First-principles data

Calculations on Ca1 Co1 Sr1 (space group C2/m) with r2SCAN+rVV10 yield a Co 3d orbital occupancy per atom of 8.0 and a barycentre of the filled part of the Co 3d band referenced to the Fermi energy of -2.14 eV. Calculations on Ir2 Ti3 V3 (space group R32) with r²SCAN yield a D(EF) with spin-orbit interaction of 0.77 per eV per atom and a cohesive energy with SOC of 5.67 eV per atom.